Calculated properties

Ca3SnS4 (P4/mmm)
functional: DFT (r2SCAN)
NN Ca–S separation: 2.84 angstrom
NN Sn–S separation: 2.86 angstrom

Ca3Cu2In3 (C2/m)
functional: DFT (r2SCAN)
dip position in the reflection spectrum: 580 nm
dip reflectance: 57 %

YPd6Ge4 (P-6m2)
functional: DFT (r2SCAN)
unscreened plasma energy of the conduction electrons: 3.13 eV
minimum unscreened plasma energy over polarizations: 2.99 eV
position of the lowest plasmon resonance: 16.60 eV
solar absorptivity of the opaque material: 44 %
visible light transmittance of a 10 nm film: 23 %
hyperbolic spectral bandwidth Δ(ħω): 0.00 eV

CaInGa3 (Pmn2_1)
functional: DFT (r2SCAN)
E_form: -0.32 eV atom⁻¹

Sc3Ni7Al2 (R-3m)
functional: DFT (r2SCAN)
color coordinate L*: 80
CIELAB a*: 2
CIE 1976 b* coordinate: 4
C* (CIELAB color): 5

PdPtCu2 (Fm-3m)
functional: DFT (r2SCAN)
real permittivity ε′ at 633 nm: -8.9
imaginary permittivity ε″ at 633 nm: 21

Sc2Pt2CuZn (Ibam)
functional: DFT (r2SCAN)
color coordinate L*: 79
CIELAB a*: -1
CIE 1976 b* coordinate: 4
C* (CIELAB color): 4

VPd15In4 (P4/mmm)
functional: DFT (r2SCAN)
vanadium 3d occupation number per atom: 3.6
normalized first moment of the occupied V 3d projected density of states about E_F: -2.16 eV
palladium 4d occupation number per atom: 9.3
normalized first moment of the occupied Pd 4d projected density of states about E_F: -2.62 eV
indium 5s occupation number per atom: 1.1
normalized first moment of the occupied In 5s projected density of states about E_F: -5.92 eV

DyPdSb (P6_3mc)
functional: DFT (r2SCAN)
real permittivity ε′ at 633 nm: 18
imaginary permittivity ε″ at 633 nm: 13

C2H8N2O3 (Pna2_1)
functional: r2SCAN+rVV10
nitrogen 2p occupation number per atom: 2.7
DOS-weighted average of E − E_VBM over occupied N 2p states: -7.14 eV

CuSeO3 (P2_1/m)
functional: r2SCAN+rVV10
E_form: -0.80 eV atom⁻¹
measured: CuSeO3 (phase not stated): formation enthalpy = -0.80199 eV/atom (single crystal, 298.15 K, solution calorimetry)

Sr3Mg3In8 (Immm)
functional: DFT (r2SCAN)
shear modulus G: 25.4 GPa
modulus of elasticity in tension: 63.1 GPa
Poisson ratio (ν): 0.24
crystal density: 5.43 g/cc
modulus of hydrostatic compression: 40.9 GPa
universal elastic anisotropy index: 0.40

PrPd2Ge (Pnma)
functional: DFT (r2SCAN)
remark: metallic, and in good metals electrons carry most of the heat
K/μ: 3.21
longitudinal acoustic velocity: 4.23 km/s
transverse sound velocity: 1.98 km/s
Debye-averaged speed of sound: 2.23 km/s
θ_Debye: 247 K
glass limit of κ_lat: 0.63 W/(m K)

LaRuAl4Ge2 (P4/mmm)
functional: DFT (r2SCAN)
average QTAIM atomic volume of La: 22.5 Å3
average QTAIM atomic volume of Ru: 38.2 Å3
average QTAIM atomic volume of Al: 8.6 Å3
average QTAIM atomic volume of Ge: 27.7 Å3

Ba2RhCu2 (R-3m)
functional: r2SCAN+rVV10
(ρλ)_max (worst transport axis): 23.6 ×10⁻¹⁶ Ω m²

LaMgAl (P6_3/mmc)
functional: DFT (r2SCAN)
unscreened plasma energy of the conduction electrons: 2.49 eV
minimum unscreened plasma energy over polarizations: 2.37 eV
position of the lowest plasmon resonance: 3.60 eV
spectral width of the transmission window above the plasmon: 0.00 eV
solar absorptivity of the opaque material: 42 %
visible light transmittance of a 10 nm film: 15 %